At the rev-vdW-DF2 level, Sc₂InYN₄ (P2/m, no. 10) shows a hole effective mass (harmonic mean over directions) of 0.402 m_e.
At the optB88-vdW level, HfGeSi₄N₈ (R3m, no. 160) (ε_biax = -3% in the (10-10) plane, all other strains zero) shows a hole effective mass (harmonic mean over directions) of 0.754 m_e.
In experiments on unstrained SiC (4H, P63mc), the hole mass is 1 m_e (300 K). At the GGA-PBEsol level, 4H-silicon carbide (biaxially strained by -1.2% in the (0001) plane) shows a hole effective mass (harmonic mean over directions) of 0.729 m_e, an energy relative to the unstrained structure of 5.216 meV/atom and a mean in-plane stress σ_∥ (positive = tensile) of -7.150 GPa.
At the vdW-DF-cx level, MgBi₂TiS₆ (R3, no. 146) shows a hole effective mass (harmonic mean over directions) of 0.672 m_e.
According to GGA-PBEsol, In₂Al₃P₂As₃ (R3m, no. 160) has a hole effective mass (harmonic mean over directions) of 0.214 m_e.
According to r²SCAN, Sc₂CaSnO₆ (R3, no. 146) has a hole effective mass (harmonic mean over directions) of 2.960 m_e.
According to LDA, cubic calcium titanate (Pm-3m, no. 221) (at 3 GPa) (remark: doubtful) has a hole effective mass (harmonic mean over directions) of 1.087 m_e.
According to rVV10, ScGe₂SbTe₅ (P3m1, no. 156) has a hole effective mass (harmonic mean over directions) of 0.157 m_e, a shear modulus (VRH average) of 21.71 GPa, a Young's modulus (Voigt–Reuss–Hill average) of 55.47 GPa, a C11 of 77.31 GPa and a C12 of 22.44 GPa.
At the GGA-PBEsol level, Ruddlesden-Popper strontium orthostannate (I4/mmm, no. 139) (biaxially strained by +0.8% in the (110) plane) (remark: doubtful) shows a hole effective mass (harmonic mean over directions) of 1.336 m_e.
At the GGA-PBEsol level, Li₂PBiO₆ (R3, no. 146) (remark: doubtful) shows a hole effective mass (harmonic mean over directions) of 3.204 m_e.
At the PBE+D3(BJ) level, CuAu-ordered GaAlAs₂ (P-4m2, no. 115) shows a hole effective mass (harmonic mean over directions) of 0.179 m_e.
At the GGA-PBE level, In2Al2GaN5 (C2) shows a hole effective mass (harmonic mean over directions) of 0.442 m_e.
At the GGA-PBEsol level, NaTaO₃ (sodium tantalate) (Pnma, no. 62) shows a hole effective mass (harmonic mean over directions) of 1.922 m_e.
Experimentally, unstrained TiO2 (anatase, I41/amd) has a hole mass of 0.8 m_e. At the r²SCAN level, rutile (titanium dioxide) (biaxially strained by +0.75% in the (001) plane) shows a hole effective mass (harmonic mean over directions) of 3.146 m_e, an energy relative to the unstrained structure of 1.378 meV/atom and a mean in-plane stress σ_∥ (positive = tensile) of 2.791 GPa.
According to r²SCAN, Pb2TiHfO6 (P4/mmm) has a hole effective mass (harmonic mean over directions) of 0.467 m_e.
According to GFN1-xTB (tight binding), beta-silicon nitride (+4.5% [11-20]/[1-100] shear strain) has a hole effective mass (harmonic mean over directions) of 1.706 m_e, an energy relative to the unstrained structure of 5.804 meV/atom and a tangential stress of 3.662 GPa.
At the r²SCAN level, InSc4N5 (R-3m) shows a hole effective mass (harmonic mean over directions) of 0.404 m_e.
At the LDA level, ScIn₂AlO₆ (Cm, no. 8) (biaxially strained by +2% in the (010) plane) shows a hole effective mass (harmonic mean over directions) of 2.605 m_e and a mean in-plane stress σ_∥ (positive = tensile) of 6.641 GPa.
According to PW91, Na₂NbBiO₆ (R-3, no. 148) has a hole effective mass (harmonic mean over directions) of 3.937 m_e.
At the GGA-PBE level, HfSiO4 (P-3m1) (at 1 GPa) shows a hole effective mass (harmonic mean over directions) of 1.374 m_e.
At the GGA-PBEsol level, HfWO5 (I4mm) (remark: doubtful) shows a hole effective mass (harmonic mean over directions) of 1.554 m_e.
At the MS2 level, LaHfNO2 (Pmma) (on the lattice of LaTiNO2) shows a hole effective mass (harmonic mean over directions) of 0.545 m_e.
At the r2SCAN+D3(BJ) level, InGa₃Se₄ (Cm, no. 8) (ε_biax = +1.6% in the (100) plane, all other strains zero) shows a hole effective mass (harmonic mean over directions) of 0.261 m_e, an energy relative to the unstrained structure of 4.421 meV/atom and a mean in-plane stress σ_∥ (positive = tensile) of 1.761 GPa.
At the WC level, NaLaTi₂O₆ (sodium lanthanum titanate) (P4/mmm, no. 123) (remark: doubtful) shows a hole effective mass (harmonic mean over directions) of 1.232 m_e.